{"compound": "β-Si3N4(0001) surface with 6.0 NH2 and 6.0 NH groups per nm²", "system": "N atom (in C8H20N3W; bonded to C and W; one of 2 alike) of the adsorbed product of the step N-W(NtBu)2(NMe2)* + NH3 → N-W(NtBu)2(NH2)* + HNMe2 (earlier: W(NtBu)2(NMe2)2 binds at N-H and loses NMe2 as HNMe2), coverage 0.67 per nm²", "method": "r²SCAN ΔSCF on r²SCAN+rVV10 geometries", "remark": "not checked against measurements; the product may have lower forms", "core-level N 1s binding-energy shift (relative to N bonded to C and W in gaseous W(NtBu)2(NMe2)2) [eV]": -0.94, "initial-state part of the N 1s shift (relative to N bonded to C and W in gaseous W(NtBu)2(NMe2)2) [eV]": -0.18, "final-state (screening) part of the N 1s shift (relative to N bonded to C and W in gaseous W(NtBu)2(NMe2)2) [eV]": -0.76}
{"compound": "gaseous Co(acac)(C4H6)", "system": "name: (acetylacetonato)(butadiene)cobalt", "method": "ωB97M-V//ωB97X-D3(BJ)", "remark": "spin-contaminated", "Co 3d character of the orbital vacated on vertical ionization [%]": 94, "C 2p character of the orbital vacated on vertical ionization [%]": 5, "root-mean-square orbital radius r_rms of the electron removed by vertical ionization [Å]": 1.0}
{"compound": "tantalum mononitride (TaN)", "space_group": "P-62m, #189", "system": "Mn_{i} diffusion", "method": "r2SCAN", "Bader charge on Mn at the saddle point [e]": 0.05, "local magnetic moment on Mn in the transition state [μ_B]": 0.67, "defect relaxation volume in the saddle-point configuration [Å3]": 13.9, "d_min(Mn-N) at the TS [Å]": 1.82, "d_min(Mn-Ta) at the TS [Å]": 2.01}
{"compound": "CaTiO3/CaZrO3 superlattice (perovskite structure, (110) orientation)", "system": "1 and 1 cation planes in turn, stress-free", "method": "LDA", "remark": "not checked against measurements", "excess energy over a mechanical mixture of 0.5 perovskite CaTiO3 and 0.5 perovskite CaZrO3 [meV per formula unit]": 96.7}
{"compound": "CH3C(ads) on Ni2Al3(10-11) with Al termination", "method": "rev-vdW-DF2", "Bader net charge Q_ads [e]": -2.27, "work function change upon adsorption at one adsorbate per 1.21 nm² [eV]": -0.11, "harmonic ν_max of the adsorbate [cm⁻¹]": 2952}
{"compound": "niobium monoarsenide (NbAs)", "space_group": "I4_1md, #109", "system": "unsupported (001) film with a thickness of 2.95 nm, made, 20 atomic layers, unlike faces with the top one Nb-terminated, with 8.3 O atoms/nm² adsorbed in an ordered layer on the top face, 300 K, current along the less conductive in-plane <100> axis", "method": "r2SCAN", "remark": "not checked against measurements; for the clean film: magnetic here, unlike the bulk, perhaps spuriously", "fraction of the adsorbate-free film's ballistic conductance along the same lattice direction": 0.965}
{"compound": "Cl diffusion along the Σ11 (113)[1-10] symmetric tilt grain boundary in fcc Ir", "method": "RPBE", "remark": "the same calculation in r2SCAN missed its lab check", "Em of the substitutional Cl–Ir vacancy pair along [1-10] [eV]": 2.25, "Em of the substitutional Cl–Ir vacancy pair along [33-2] [eV]": 3.03}
{"compound": "sapphire (aluminium oxide)", "system": "lanthanum replacing aluminum paired with carbon replacing oxygen (LaAl–CO), charge +1, spin 1/2, about C1 symmetry, nucleus: O with 4 Al at 1.83 to 1.97 Å, 2.6 Å from the atom with the most spin", "method": "r²SCAN on HSE06 geometries", "remark": "this charge is never the stable one", "oxygen-17 quadrupole coupling constant (QCC) [MHz]": 2.42, "integrated spin magnetization in the atom's Voronoi volume [electrons]": 0.044}
{"compound": "Ni(111) (clean surface)", "system": "ordered monolayer of the thiol C12H23F3S (R-SH → RS* + ½ H2, R = 12,12,12-trifluorododecyl), 3.21 molecules per nm², 1 per cell", "method": "rev-vdW-DF2", "gauche defect count of the molecular tails [per cell]": 0, "mean number of surface anchoring bonds [per molecule]": 3, "mean bonding distance between sulfur in the molecule and nickel in the surface [Å]": 2.20}
{"compound": "Si-Si bond oxidation in an aqueous medium with HO2⁻ as the oxidant (silicon represented by a SiH2(SiH3)-SiH3 cluster)", "system": "no further explicit waters, etchant at 1 mol/L, multistep oxidation", "method": "ωB97M-V/C-PCM//B3LYP-D4", "remark": "this method missed its lab check; with so few waters the separated reactants lie too high, so the etchant seems too reactive", "Gibbs free energy of the reactant complex relative to the separated reactants at 25 °C [kJ mol⁻¹]": 27.9, "free energy at 25 °C of the 1st intermediate, before bond scission, taking the separated reactants as zero [kJ mol⁻¹]": -35.6, "G(TS2) − G(separated reactants), Si–O forming, Si–O breaking, 25 °C [kJ mol⁻¹]": 1.9, "G(INT2, adduct) − G(separated reactants) at 25 °C [kJ mol⁻¹]": -34.7, "Gibbs energy of the third transition state relative to the separated reactants (Si-O forms, Si-Si breaks and O-O breaks, 25 °C) [kJ/mol]": -7.6, "Gibbs energy ΔG of the post-reactive complex relative to the reactants at infinite separation (25 °C) [kJ mol⁻¹]": -532.5}
{"compound": "bare GaAs(110) surface", "system": "surface Ga atom (bonded to 3 As, and to O of the adsorbate; 0.5 Å below the adsorbate-free surface's top heavy atom) beside intact adsorbed H2O2, coverage 0.74 per nm²", "method": "r²SCAN on r²SCAN+rVV10 geometries", "remark": "at best metastable, as a reacted form is lower", "ground-state Bader charge of Ga [e]": 0.83, "final-state partial charge on Ga from Bader analysis, including the charge of the core hole [e]": 0.79}
{"compound": "Hf(NEtMe)4 adsorbed on α-cristobalite SiO2(101) with 4.9 F per nm²", "system": "coverage 0.61 per nm², intact", "method": "ωB97M-V//r²SCAN+rVV10", "remark": "not checked against measurements", "Ead (negative values indicate attraction to the surface) [eV]": -1.02}
{"compound": "adsorbate-free Mo (110) facet", "system": "C atom (bonded to 3 H and C; C-C 1.52 Å) of intact adsorbed Ru(EtCp)2, coverage 0.89 per nm²", "method": "r²SCAN on r²SCAN+rVV10 geometries", "remark": "partly dissociated, with a bond stretched by over 18%", "ground-state Bader charge of C [e]": 0.00, "final-state partial charge on C from Bader analysis, including the charge of the core hole [e]": -1.13, "gain in QTAIM electron population of the adsorbate due to the core hole (exaggerates the charge transfer)": 0.59}
{"compound": "the product complex of the gas-phase reaction Ru(cyclo[CHCHCHCHN])(EtCp) + Si(OH)3(Si(OH)3) → Ru(Si(OH)3)(EtCp) + Si(OH)3(cyclo[NCHCHCHCH])", "system": "singlet; second reactant: a molecular model of an oxygen vacancy, which is an Si-Si bond; surface modeled: silica", "method": "ωB97X-D3(BJ)", "S − S(separated reactants) at 298 K and 1 bar [J/(mol K)]": -223.0, "net charge of the first reactant fragment from Hirshfeld population analysis [e]": 0.13}
{"compound": "Ga-Zn-O in the amorphous phase (Ga:Zn at. ratio 5:1)", "system": "O atom (bonded to 3 Ga; to 4 Ga without the defect; 3.03 Å from the defect) at an O vacancy holding one H (charge -1; as H on metal; the missing O was bonded to 3 Ga; nearest metals Ga at 1.9 Å, Ga at 2.0 Å, Ga at 2.5 Å, Ga at 2.9 Å and Zn at 3.0 Å)", "method": "r2SCAN", "remark": "such values missed their lab check; a learned potential made the glass; metals trap two of the electrons; includes a lasting rearrangement of the glass", "¹⁷O QCC (C_Q) [MHz]": 6.20, "asymmetry parameter η of the electric field gradient tensor": 0.37}
{"compound": "bare CoSi2(111), ending in a Si-Co-Si trilayer", "system": "ordered monolayer of the thiol C6H6S (R-SH → RS* + ½ H2, R = phenyl), 4.1 molecules per nm², 2 per cell", "method": "rev-vdW-DF2", "mean number of surface anchoring bonds [per molecule]": 2, "mean bonding distance between sulfur in the molecule and silicon in the surface [Å]": 2.23, "mean bonding distance between sulfur in the molecule and cobalt in the surface [Å]": 2.36}
{"compound": "o-hafnium dioxide", "space_group": "Pca2_1, #29", "system": "hydrogen interstitial paired with titanium replacing hafnium (H_{i}–Ti_{Hf}), charge 0, C1 symmetry, local vibrational mode: the 2nd highest of 3, a bend or wag of H across its bond to O", "method": "HSE06 at r²SCAN's lattice", "ω_harm [cm⁻¹]": 922}
{"compound": "gaseous isopropylamine (iPrNH2)", "system": "N atom (bonded to 2 H and C), isolated molecule", "method": "all-electron r²SCAN ΔSCF on r²SCAN+rVV10 geometries", "N 1s binding energy shift relative to N bonded to 3 H in gas-phase NH3 [eV]": -0.83}
{"compound": "adsorbate-free Co (0001) facet", "system": "C atom (bonded to 3 H and C) of intact adsorbed BuSH, coverage 1.19 per nm²", "method": "PBEsol ΔSCF on r²SCAN+rVV10 geometries", "remark": "not checked against measurements; at best metastable, as a reacted form is lower; the hole is probably overscreened in this small cell", "core-level C 1s binding-energy shift (relative to C bonded to 3 H and C in gaseous BuSH, after adding the adsorbate-free surface's work function) [eV]": -0.76}
{"compound": "In-Ga-O in the amorphous phase (In:Ga at. ratio 3:1)", "system": "In atom (bonded to 5 O; 3.70 Å from the defect) at an O vacancy (charge +2; the missing O was bonded to 4 In; nearest metals In at 2.1 Å, In at 2.2 Å, In at 2.4 Å, In at 2.6 Å and In at 3.5 Å)", "method": "r2SCAN", "remark": "not checked against measurements; a learned potential made the glass; the structure isn't a minimum in HSE06; without the cell's charged background, about 0.2 eV higher per unit of positive charge; with the core hole its sign may differ", "In 1s binding energy shift without final-state effects, relative to the In average in the defect-free film [eV]": 0.19, "ΔEB(In 1s, initial state) with respect to the same site in the defect-free cell [eV]": -0.07}
{"compound": "wurtzite beryllia", "space_group": "P6_3mc, #186", "system": "cerium replacing beryllium (CeBe)", "method": "DD-RSH-CAM", "remark": "not checked against measurements", "zero-phonon line energy E_ZPL for capture of an electron by the defect with charge +2 [eV]": 7.45, "E_rel (e⁻ capture at q = +2) [eV]": 1.21, "average phonon energy ⟨ħω⟩ for electron trapping at a defect of charge +2 [meV]": 108, "Huang–Rhys factor S (lower bound, electron capture, q = +2)": 11.2, "classical energy barrier to non-radiative electron capture by the defect in charge state +2 [eV]": 8.01, "vertical emission energy for radiative electron capture by the +2 state [eV]": 6.23}
{"compound": "gaseous CF2ClI", "system": "name: chlorodifluoroiodomethane", "method": "binary-encounter-Bethe (BEB) theory on G0W0 levels//ωB97X-D3(BJ)", "remark": "not checked against measurements", "total ionization cross section at an incident electron energy of 100 eV [Å²]": 11.5, "total ionization cross section at an incident electron energy of 200 eV [Å²]": 9.35, "total ionization cross section at an incident electron energy of 500 eV [Å²]": 5.61, "total ionization cross section at an incident electron energy of 1000 eV [Å²]": 3.44}
{"compound": "(V_N + H) near the interface of polar-oriented GaN with overlying SiO2", "system": "5.9 Å into the GaN from interface 2, the N face, (000-1), of GaN against SiO2", "method": "HSE06", "remark": "one site in one model; the passivant doesn't stay bonded at the defect", "net spin moment, q = +2 [μ_B]": 0.00, "IAO charge on the hydrogen atom (q = +2) [e]": -0.17}
{"compound": "gas-phase ligand exchange BBr3 + Al(N(CH3)2)3 → BBr2N(CH3)2 + Al(N(CH3)2)2Br", "method": "ωB97X-D3(BJ)", "entropy of reaction at 298 K and 1 bar [J/(mol K)]": 18.2, "ZPE correction to ΔH_rxn [kJ mol⁻¹]": 6.4}
{"compound": "amorphous 1:4:1 indium-gallium-zinc oxide", "system": "O atom (bonded to 1 In and 2 Ga; to 2 In and 2 Ga without the defect; 2.46 Å from the defect) at an O vacancy (charge 0; the missing O was bonded to 1 In, 2 Ga and 1 Zn; nearest metals Ga at 1.5 Å, Zn at 1.8 Å, In at 2.3 Å, Ga at 2.8 Å and Zn at 3.1 Å)", "method": "r2SCAN", "remark": "not checked against measurements; a learned potential made the glass; with the core hole its sign may differ", "O 1s binding energy shift without final-state effects, relative to the O average in the defect-free film [eV]": 0.08, "ΔEB(O 1s, initial state) with respect to the same site in the defect-free cell [eV]": 0.01}
{"compound": "bare rutile TiO2(110)", "system": "ordered monolayer of the carboxylic acid C7H5F9O2 (R-COOH → RCOO* + H*, R = 1H,1H,2H,2H-perfluorohexyl, H* on a surface anion), 3.49 molecules per nm², 2 per cell", "method": "rev-vdW-DF2", "remark": "this kind of calculation missed its lab check; sensitive to the slab's thickness; protons moved, so the layer isn't quite the equation's product", "ML thickness (top atom of uncoated substrate to top atom of film, leaving out H) [Å]": 9.3}
{"compound": "In-Ga-O in the amorphous phase (In:Ga at. ratio 1:5)", "system": "O atom (bonded to 1 In and 2 Ga; 1.81 Å from the defect) at an O vacancy holding two H (charge +2; as one H on metal and a hydroxyl; the missing O was bonded to 1 In and 2 Ga; nearest metals Ga at 1.8 Å, Ga at 1.9 Å, In at 2.3 Å, Ga at 3.1 Å and Ga at 3.3 Å)", "method": "r2SCAN", "remark": "not checked against measurements; a learned potential made the glass; without the cell's charged background, about 0.2 eV higher per unit of positive charge; with the core hole its sign may differ", "O 1s binding energy shift without final-state effects, relative to the O average in the defect-free film [eV]": 0.47, "ΔEB(O 1s, initial state) with respect to the same site in the defect-free cell [eV]": 0.16}
{"compound": "cation-anion co-doped bulk AlN in the graphite-like hexagonal phase (sheets held planar, Si replacing 4.17% of cations and C replacing 4.17% of anions)", "system": "stress-free, one quasi-random Al46Si2C2N46 cell", "method": "LDA", "remark": "not checked against measurements", "relative energy (wurtzite phase = 0) [meV per formula unit]": 207.5}
{"compound": "a-Si:H with 10 at.% H (H12Si108 model)", "system": "reaction Si-H + NH3 → Si-NH2 + H2 of one molecule with one Si-H bond, at one 1.5 Å bond picked as typical, with the attacked Si bonded to H at 1.50, Si at 2.30, Si at 2.32 and Si at 2.32 Å, and the leaving H to 1 Si, in the product", "method": "r²SCAN+rVV10", "remark": "a learned potential made the glass", "net Bader charge of the silicon atom under attack [e]": 1.12, "q_Bader(N of the molecule) [e]": -1.60}
{"compound": "gaseous Pt(CH3)I(CO)2", "method": "ωB97X-D3(BJ)", "molecular dipole moment [D]": 3.72}
{"compound": "one B atom on free-standing pristine monolayer 1H-MoS2", "method": "RPBE-D3(0) on r²SCAN+rVV10 geometries", "remark": "r2SCAN+rVV10 missed the one such barrier measured; the top may be in a higher spin state; the top is a crossing of two spin states, not a saddle; partly strain, at r2SCAN+rVV10's lattice constant", "saddle-point energy for passage through the sheet relative to the isolated atom [eV]": -1.91}
{"compound": "hafnium disilicide (HfSi2)", "space_group": "Cmcm, #63", "system": "C49 structure, axes c < a < b, in tension along [010], other stresses relaxed", "method": "r2SCAN", "stored elastic energy at 15% elongation [meV atom⁻¹]": 141.8, "stored elastic energy at 17.5% elongation [meV atom⁻¹]": 183.6, "stored elastic energy at 20% elongation [meV atom⁻¹]": 227.1, "stored elastic energy at 22.5% elongation [meV atom⁻¹]": 270.9, "stored elastic energy at 25% elongation [meV atom⁻¹]": 313.3, "stored elastic energy at 27.5% elongation [meV atom⁻¹]": 355.6}